First-principles data

With revPBE, we obtain for hexagonal Pd₄SiGe (P6̄m2, #187) a density of states within about 0.2 eV of the Fermi energy of 0.474 states/eV per atom. With GGA-PBEsol, we obtain for a sheet of FeRuCSe a density of states within about 0.2 eV of the Fermi energy of 0.839 states/eV per atom, a spin polarization ratio near the Fermi energy of -29.47 % and a maximum spin magnetic moment on a single atom of 1.091 μ_B. Calculations on B2 FeTi ((001) in-plane biaxial strain of +3.6%, no out-of-plane cell relaxation) with r²SCAN (remark: doubtful) yield a density of states within about 0.2 eV of the Fermi energy of 0.195 states/eV per atom. With GGA-PBE, we obtain for trigonal CoMnAsCl (P3m1, #156) (pressure: 4 GPa) a density of states within about 0.2 eV of the Fermi energy of 0.667 states/eV per atom, a Fermi-surface average of vF of 2.358 10⁵ m/s, a spin polarization ratio near the Fermi energy of -20.81 % and a maximum spin magnetic moment on a single atom of 2.698 μ_B.